Calculated properties

## clean RuAl(110), Ru atom (in C14H17Ru; bonded to 8 C, and to 2 Al and Ru of the surface) of reacted Ru(EtCp)2 (split into C14H17Ru (on Al and Ru) and H (on Ru)), coverage 1.00 per nm²
RPBE ΔSCF on r²SCAN+rVV10 geometries results
remark: not checked against measurements; other products may be lower; less sure for a transition metal in a compound
core-level Ru 3d5/2 binding-energy shift (relative to Ru bonded to 10 C in gaseous Ru(EtCp)2, after adding the adsorbate-free surface's work function): -0.78 eV